Simulation summary

DFT-HSE06 run on H atom in an interstitial position near the boundary between orthorhombic HfO2(100) and amorphous SiO2, site in a-SiO2 at 1.8 Å from interface no. 1, bound to 1 O in the +1 state and to 1 Si in the -1 state (remark: one site in one model; a metastable level; the H stays a proton, with its electrons on the stack's own atoms; this method missed its lab check; includes rebonding) finished: vertical level for charge 0 → -1 above the VBM of orthorhombic HfO2 = 6.05 eV, reorganisation energy released in charge state -1 after vertical charge transition from 0 = 3.75 eV, ΔQ (0/-1) = 9.7 amu^½ Å